First-principles data

Task: estimate the DFT-r2SCAN result for Co grain-boundary diffusion in the (10-13)[1-210] symmetric tilt GB of HCP Ru (remark: this method missed its lab check).
Answer: ΔE_sub of Co relative to the most stable Co state there 0.00 eV, energy of the Co–vacancy complex on Ru sites above the most stable Co configuration there 1.96 eV and energy difference between the Co interstitial or interstitialcy and the most stable state of Co there 2.43 eV